Computed values

orthorhombic Cu1 Ge3 La1 [No. 65] by r2SCAN => width of the hyperbolic region 0.00 eV, average interband ε₂ between 800 and 2500 nm 41
monoclinic C3 La2 Mo2 [No. 12] by r2SCAN => width of the hyperbolic region 0.00 eV, average interband ε₂ between 800 and 2500 nm 34
Ca4Cd3In [I4/mmm] by r2SCAN => width of the hyperbolic region 0.00 eV, average interband ε₂ between 800 and 2500 nm 14
hexagonal Co2 Ga3 Sc1 [No. 191] by r2SCAN => width of the hyperbolic region 0.00 eV, average interband ε₂ between 800 and 2500 nm 35
tetragonal Au1 Pt2 Zr1 [No. 119] by r2SCAN => width of the hyperbolic region 0.00 eV, average interband ε₂ between 800 and 2500 nm 6.5
rhombohedral Ge1 P1 Sc2 [No. 166] by r2SCAN => width of the hyperbolic region 0.07 eV, average interband ε₂ between 800 and 2500 nm 21
tetragonal Cu4 Pa1 Si3 [No. 123] by r2SCAN => width of the hyperbolic region 0.00 eV, average interband ε₂ between 800 and 2500 nm 27
Ti4CNS2 [P-3m1] by r2SCAN => width of the hyperbolic region 0.00 eV, average interband ε₂ between 800 and 2500 nm 32
tetragonal Al3 La12 Sc1 [No. 123] by r2SCAN => width of the hyperbolic region 0.00 eV, average interband ε₂ between 800 and 2500 nm 53
tetragonal In1 La1 Y6 [No. 123] by r2SCAN => width of the hyperbolic region 0.00 eV, average interband ε₂ between 800 and 2500 nm 42
Ni3InGa2 [P6/mmm] by r2SCAN => width of the hyperbolic region 0.00 eV, average interband ε₂ between 800 and 2500 nm 31
hexagonal Pd1 Sn2 Zr6 [No. 189] by r2SCAN => width of the hyperbolic region 0.00 eV, average interband ε₂ between 800 and 2500 nm 30